Computed values

r²SCAN run on Hf3NiAu2Al3 [No. 189] finished: modulus of the nickel nuclear quadrupole coupling e²Qq/h = 7.91 MHz, Ni NQR frequency ν_NQR (highest line) = 3.95 MHz, electric field gradient (EFG) Vzz at aluminum nuclei = 0.89 ×10²¹ V/m², aluminum electric field gradient (EFG) asymmetry parameter = 0.28, modulus of the aluminum nuclear quadrupole coupling e²Qq/h = 3.16 MHz, Al NQR frequency ν_NQR (highest line) = 0.934 MHz
r²SCAN run on KRu2P2 [No. 139] finished: C_abs/V of a small sphere in water (400–700 nm) = 12 μm²/μm³, C_abs/V of a small sphere in water (700–1350 nm) = 8.2 μm²/μm³
r²SCAN run on NiRh2PtAl4 [No. 166] finished: DOS at EF = 0.59 per eV per atom
r²SCAN run on GdPt2Si2 [No. 129] finished: density of states at the Fermi level with spin-orbit coupling = 0.45 per eV per atom
r²SCAN run on CoSnGe [No. 216] finished: Ge 4s PDOS per atom integrated over occupied states = 1.5, normalized first moment of the occupied Ge 4s projected density of states about EF = -8.68 eV, Ge 4p PDOS per atom integrated over occupied states = 2.8, normalized first moment of the occupied Ge 4p projected density of states about EF = -3.80 eV
r²SCAN run on W2RhIr2B5 [No. 44] finished: E_f = -0.38 eV/atom
r2SCAN+rVV10 run on Li2TlPdBr6 [No. 2] finished: highest spin moment in any atom-centred sphere = 0.48 μ_B
r²SCAN run on Zr4ZnGa3 [Pmm2] finished: C_abs/V of a small sphere in water (400–700 nm) = 17 μm²/μm³, C_abs/V of a small sphere in water (700–1350 nm) = 7.6 μm²/μm³
r²SCAN run on Ba3AlSn2 [No. 62] finished: E_f = -0.65 eV/atom
r²SCAN run on Y3PdIn2Al3 [No. 189] finished: wavelength of the dip in R(λ) = 420 nm, reflectance at the local minimum of the reflection spectrum = 47 %
r²SCAN run on LaIrIn [No. 12] finished: density of states at the Fermi level with spin-orbit coupling = 0.40 per eV per atom
r²SCAN run on AgBiTeO6 [P-31c] finished: plasma frequency ωp = 0.88 eV, root mean square (RMS) electron velocity on the Fermi surface = 1.94 ×10⁵ m/s, ρ0λ product = 171 ×10⁻¹⁶ Ω m², lowest free-carrier plasma energy = 0.80 eV, largest principal plasma frequency = 0.92 eV, resistivity scaling figure of merit ρλ for the best axis = 169 ×10⁻¹⁶ Ω m²
r2SCAN shifted to the HSE06 gap run on BaZrO3 [No. 148] finished: energy at which direct absorption first reaches 1 per micrometre = 6.06 eV, calculated offset of the absorption onset above the band gap = 0.18 eV, energy at which direct absorption first reaches 10 per micrometre = 6.46 eV, direct-transition absorption coefficient α(589 nm) = 0.00 per μm, photovoltaic efficiency limit of a 0.5 μm film from direct optical transitions = 0.0 %
r²SCAN run on Mo3Cr3Ge2 [No. 25] finished: DOS at EF = 0.58 per eV per atom
r²SCAN run on Y2FeZnC [No. 123] finished: real dielectric function ε1(633 nm) = 7.9, imaginary part of the relative permittivity at 633 nm = 19
r²SCAN run on CoSn4Bi [C2/c] finished: avg. spin mag. moment per Co (own + induced) = 0.64 μ_B
r2SCAN+U run on Mn2Cr3O12 [No. 14] finished: first-neighbor distance r(Cr–O) = 1.60 Å, first-neighbor distance r(Mn–O) = 1.87 Å
r²SCAN run on ScIrSn [No. 189] finished: calculated VBM–CBM gap = 0.00 eV
r²SCAN run on Mo2MnB2 [P4/mbm] finished: slope of ln(magnetic moment) vs. ln(volume) = 1.62, bulk modulus = 274 GPa
r²SCAN run on ScHfCu2Sn2 [No. 156] finished: Sn 5s PDOS per atom integrated over occupied states = 1.4, normalized first moment of the occupied Sn 5s projected density of states about EF = -8.51 eV, Sn 5p PDOS per atom integrated over occupied states = 3.3, normalized first moment of the occupied Sn 5p projected density of states about EF = -3.39 eV
r²SCAN run on Au8SnSb6 [No. 2] finished: average volume per atom = 24.3 Å3/atom
r²SCAN run on Y2Pt2Al [No. 71] finished: interband contribution to ε2 at 3 eV = 7.0, interband contribution to ε2 at 5 eV = 7.2
r2SCAN+rVV10 run on MnCr3Te8 [No. 166] finished: Mn 3d projected DOS at the Fermi level (states/eV per Mn atom) = 0.15, Cr 3d projected DOS at the Fermi level (states/eV per Cr atom) = 0.25, Te 5s projected DOS at the Fermi level (states/eV per Te atom) = 0.008, Te 5p projected DOS at the Fermi level (states/eV per Te atom) = 0.40
r²SCAN run on antiperovskite Sc3InC [No. 221] finished: first-neighbor distance r(Sc–C) = 2.27 Å, first-neighbor distance r(Sc–In) = 3.21 Å